Simulation summary

Task: estimate the HSE06+D3 result for LiH3O2 (space group C2/m) (-1.5% biaxial strain in the (001) plane).
Answer: longest distance from O to its first shell of neighbours 1.004 Å and strain normal to the (001) plane 1.663 %

Task: estimate the AM05 result for B2 CaO.
Answer: mean electron effective mass 0.58 m_e
As measured, CaO (phase not stated) has an electron mass of 0.5 m_e (700 K, Hall mobility).

Task: estimate the LDA result for orthorhombic C2H4S2 (space group Pna2_1) (+2.25% shear deformation between [010] and [100]) (remark: doubtful: the cell may not be fully relaxed).
Answer: mean electron effective mass 2.35 m_e

Task: estimate the PBEsol+DMFT result for orthorhombic Ir3Fe3Pd (space group Cmcm) (at 9 gigapascals).
Answer: largest lasting moment of a d shell in the paramagnet 2.171 μB and largest instantaneous moment of a d shell 2.554 μB

Task: estimate the mTASK result for tetragonal CSe2 (space group P4_2/mnm) (at 1 gigapascals) (remark: doubtful).
Answer: mean electron effective mass 1.38 m_e

Task: estimate the HSE06+D3(BJ) result for orthorhombic C4H6S2 (space group Fdd2).
Answer: theoretical smallest direct gap 4.923 eV

Task: estimate the PBEsol result for tetragonal Au4Cu3In (space group I4/mmm) (+1.6% [100] uniaxial strain) (remark: doubtful).
Answer: energy relative to the unstrained cell 0.782 meV/atom

Task: estimate the MACE-MPA-0 (machine-learned potential) result for Co4FePtNi12 (space group P-1) (+1% uniaxial strain along [100]).
Answer: energy relative to the unstrained cell 0.955 meV/atom and uniaxial stress, positive in tension 2.698 GPa